Sn₂ZrHf₂S₁₀ (Cm, #8), neutral zirconium antisite on the tin site (site 2 of 2), 30-atom simulation cell, with respect to the elemental phases; vdW-DF-cx (remark: doubtful: it includes the strain energy of another functional's geometry); formation energy -3.89 eV
La3CoAl3Sn2 (P31m), neutral Sn-on-Al antisite, 27-atom cell, from the pure elements; DFT-r2SCAN; formation energy -0.27 eV
SnTi₂Ba₃O₉ (P3̄m1, #164), neutral vacancy on the titanium sublattice, 30-atom simulation cell, with respect to the elemental phases; DFT-PBEsol (remark: doubtful: the cell isn't fully relaxed); formation energy 15.12 eV
IrRuMgGe (F4̄3m, #216), neutral vacancy on the germanium sublattice, 32-atom simulation cell, with respect to the elemental phases; DFT-PBEsol; formation energy 4.89 eV
Al₃GaSc₁₂ (P4/mmm, #123), neutral vacancy on the scandium sublattice (site 3 of 5), 32-atom simulation cell, with respect to the elemental phases; DFT-r2SCAN; formation energy 1.50 eV
CuMoZr₂ (Fm3̄m, #225), neutral vacancy on the zirconium sublattice, 32-atom simulation cell, with respect to the elemental phases; r2SCAN+rVV10 (remark: doubtful); formation energy 3.66 eV
Ni₈LaCa₃ (R3m, #160), neutral vacancy on the nickel sublattice (site 2 of 4), 36-atom simulation cell, with respect to the elemental phases; DFT-HSE06 (remark: doubtful: it includes the strain energy of another functional's geometry); formation energy 1.28 eV
Y₂RbCsSe₄ (P6̄m2, #187), neutral vacancy on the yttrium sublattice, 32-atom simulation cell, with respect to the elemental phases; DFT-r2SCAN; formation energy 9.29 eV
BiSF (Pnma, #62), neutral fluorine self-interstitial, 24-atom simulation cell, with respect to the elemental phases; rVV10; formation energy -0.67 eV
Al₅Ni₂TaTi₂ (P4/mbm, #127), neutral aluminum antisite on the titanium site, 40-atom simulation cell, with respect to the elemental phases; DFT-PBEsol; formation energy 0.50 eV
AlGa₅N₃Sb₃ (Cm, #8), neutral aluminum antisite on the antimony site (site 2 of 2), 36-atom simulation cell, with respect to the elemental phases; AM05 (remark: doubtful: it includes the strain energy of another functional's geometry); formation energy 1.54 eV
AlGaS₃, neutral gallium antisite on the aluminum site in a sheet, 20-atom simulation cell, with respect to the elemental phases; DFT-HSE06; formation energy 1.43 eV